compound; symmetry; case; method; electron–hole binding energy of the lowest direct excitonic state [eV]; index of refraction at 589 nm (excitons included)
monoclinic Br4C2S2; P2_1/c, #14; using the C2Cl4S2 cell parameters; G0W0+BSE; 0.921; 2.305